{"compound": "low-density a-InGaZnO4 (ρ = 5.53 g/cm³)", "system": "H atom (neighbours In at 2.11 Å (which has 5 O); nearest O at 1.98 and 2.65 Å) at interstitial H (charge 0; as H on metal; nearest metals In at 2.1 Å, In at 2.7 Å, In at 2.8 Å, Zn at 3.0 Å and In at 3.4 Å)", "method": "HSE06 on r2SCAN geometries", "remark": "a learned potential made the glass; this form is never the stable one in HSE06", "isotropic ¹H HFCC [MHz]": 970, "principal ¹H hyperfine coupling constant of least magnitude [MHz]": 965, "¹H HFCC (intermediate-magnitude principal component) [MHz]": 969, "largest-magnitude principal value of the ¹H hyperfine tensor [MHz]": 975}